Compound, Symmetry, System, Theory, Remark, E_form [eV]
galena (lead(II) sulfide), Fm-3m, "neutral hydrogen interstitial, 32-atom supercell, Pb-rich conditions", LDA, doubtful: it includes the strain energy of another functional's geometry, 0.8
intermetallic SrMg4Ti, P-6m2, "neutral vacant strontium site, 36-atom supercell, referenced to the pure elements", LDA, -, 1.9
In2AlNSb2, P3m1, "neutral vacant indium site (4-fold site), 24-atom supercell, referenced to the pure elements", PET-OMat-S (machine-learned potential), -, 0.5
ordered Sc0.25Ga0.25Al0.5N, Pm, "neutral vacant aluminum site (site 2 of 2), 32-atom supercell, referenced to the pure elements", PBEsol, -, 9.2
intermetallic Fe6Co5Ni, Pmmm, "neutral vacant cobalt site (site 1 of 3), 24-atom supercell, referenced to the pure elements", PET-OMat-S (machine-learned potential), -, 1.5
ordered Sn0.25Si0.75O2, Cmmm, "neutral vacant oxygen site (next to 3 Si), 24-atom supercell, referenced to the pure elements", WC, doubtful: it includes the strain energy of another functional's geometry, 6.2
Tl5RbCl5Br, Pmmm, "neutral bromine on the chlorine site (site 1 of 3), 24-atom supercell, referenced to the pure elements", r2SCAN, doubtful: it includes the strain energy of another functional's geometry, 0.2
intermetallic PdAu, R-3m, "neutral oxygen interstitial, 32-atom supercell, Pd-rich conditions", MACE-MPA-0 (machine-learned potential), -, 0.9
Li2MgPb, Fm-3m, "neutral Pb vacancy, 32-atom cell, from the pure elements", MACE-MPA-0 (machine-learned potential), -, 1.6
SnSi5C6, P3m1, "neutral Si-on-Sn antisite, 48-atom cell, from the pure elements", PBEsol, -, -3.3
ordered SnS1.5Se0.5, P3m1, "neutral vacant sulfur site (site 5 of 6), 36-atom supercell, referenced to the pure elements", LDA, doubtful: it includes the strain energy of another functional's geometry, 1.5
CsGaTe2, C2/c, "neutral Li interstitial, 32-atom cell, from the pure elements", MACE-MPA-0 (machine-learned potential), -, -0.6